At the r²SCAN+rVV10 level, SnKCsClF3 in P2_1/m, #11 shows a magnetization M of 0.00 μ_B/atom.
At the r²SCAN+rVV10 level, CaCu2Si2 in I4/mmm shows a hyperbolic window width ΔE of 0.00 eV, a chroma C* of 6, a L* colour parameter of 66, a CIE a* of 4, a b* of -4 and a plasma energy (minimum over polarisation directions) of 5.62 eV.